{"compound": "SnMoSe4", "system": "Br substituting for Se (next to 2 Mo and 1 Sn) in a sheet, 1 in 24", "method": "hybrid DFT (HSE06)", "remark": "doubtful: it includes the strain energy of another functional's geometry", "ΔE_sub [eV]": -0.6}
{"compound": "VZr2CN2(010) slab", "space_group": "Imm2, no. 44", "system": "slab thickness = 4.5 Å", "method": "DFT-PBEsol", "work function φ [eV]": 2.7}